Task: estimate the harmonic transition-state theory on RPBE//rev-vdW-DF2 result for the dissociation of adsorbed OCHC(O)O into adsorbed OC(O)CO and H on Cu(111).
Answer: 200 °C forward rate constant, log10(k/s⁻¹) -1.4, 300 °C forward rate constant, log10(k/s⁻¹) 1.1, 400 °C forward rate constant, log10(k/s⁻¹) 2.8 and base-10 logarithm of the per-site reverse rate constant in s⁻¹ at 300 °C and unit coverages 8.9